First-principles data

| compound | symmetry | functional | magnetization M [μ_B/atom] |
|---|---|---|---|
| AgNO$_{3}$ (silver nitrate) | R3c | r2SCAN+D4 | 0.00 |
| CsCN$_{3}$H$_{4}$ | Pnma | DFT (r2SCAN) | 0.00 |
| BaHF (barium hydride fluoride) | F$\bar{4}$3m | DFT (r2SCAN) | 0.00 |
| BeGeN$_{2}$ | Pmc2$_{1}$ | hybrid DFT (HSE06) | 0.00 |
| ordered Mg$_{0.5}$Cd$_{0.5}$S | P3m1 | hybrid DFT (HSE06) | 0.00 |
| Bi$_{3}$TeBr$_{7}$ | P3 | HSE06+D3 | 0.00 |
| B2 TiRu | - | DFT (r2SCAN) | 0.00 |
| BiCd$_{2}$As$_{3}$Cl$_{4}$ | Pm | r2SCAN+D4 | 0.00 |
| Pt$_{3}$GeSi$_{5}$ | Imm2 | DFT-PBE | 0.00 |
| Sr$_{2}$LaNi | Cmcm | DFT (r2SCAN) | 0.00 |
| CaMnPH | P4/nmm | DFT (r2SCAN) | 0.00 |
| Ba$_{2}$MnS$_{3}$ | Pnma | r2SCAN+rVV10 | 0.00 |